Simulation summary

Calculations on SnPbGe3Si3 (Pm) with HSE06 yield an average volume per atom of 24.9 Å^3/atom.